According to r2SCAN+rVV10 with HSE06 band edges, the Ba$_{2}$HfS$_{4}$(001)/BaO(100) interface has a valence offset (film less substrate) of 0.136 eV and a conduction offset (film less substrate) of -1.47 eV.